First-principles data

compound & symmetry & system & theory & remark & result \\
\hline
delafossite AgInO$_{2}$ & R$\bar{3}$m & -2.4% biaxial strain in the (10-10) plane & PET-OMAD-S (machine-learned potential) & - & lowest optical phonon at the zone centre (negative if imaginary) 79.77 cm⁻¹ \\
Ni$_{6}$TlAlN$_{2}$ & P4/mmm & +2.25% biaxial strain in the (001) plane & LDA & - & calculated band gap 0.00 eV \\
YAlN$_{2}$ & P3m1 & - & PBE & - & volume 14.5 Å³ per atom \\
NiSn$_{8}$Sb & C222 & - & r2SCAN & doubtful: it includes the strain energy of another functional's geometry & formation energy 0.10 eV per atom \\
ZrTiN$_{2}$Cl$_{2}$ & Pmm2 & - & PBE+D3(BJ) & - & lattice constant a 3.394 Å; lattice constant b 4.026 Å; lattice constant c 7.921 Å; density 3.651 g/cm³; mean distance to the nearest neighbour 2.208 Å \\
HfWCo & Fmmm & -1.5% biaxial strain in the (100) plane & PBEsol & doubtful & energy relative to the unstrained cell 9.187 meV/atom \\
Cd$_{4}$SSe$_{3}$ & Pm & - & PBE0@PBE & - & calculated band gap 2.24 eV \\
CdAsTe$_{3}$ & C2/m & on the lattice of CdPTe3 & RPBE+D3 & doubtful & density of states within about 0.2 eV of the Fermi level 0.229 states/eV per atom \\
WPb$_{2}$ & P6$_{2}$22 & - & PBE & - & density 14.58 g/cm³; mean distance to the nearest neighbour 2.992 Å; lattice constant a 5.565 Å; lattice constant c 7.621 Å; mean distance from the Pb site to its 10 nearest neighbours 3.133 Å \\
Mo$_{2}$ZrN$_{3}$ & P$\bar{3}$m1 & +2% biaxial strain in the (0001) plane, other dimensions held & PBE & - & density of states within about 0.4 eV of the Fermi level 0.589 states/eV per atom; energy relative to the unstrained cell 17.49 meV/atom; mean in-plane stress, positive in tension 12.67 GPa \\
Li$_{2}$PbGeS$_{4}$ & I$\bar{4}$ & on the lattice of Li2PbGeSe4 & PBEsol & - & mean distance to the nearest neighbour 2.441 Å; mean distance from the S site to its 4 nearest neighbours 2.623 Å \\
Zn$_{4}$S$_{2}$SeTe & P3m1 & P3m1 order with 40% unlike pairs & Stillinger-Weber (force field) & - & energy relative to the P3m1 order with 20% unlike pairs 3.449 meV/atom \\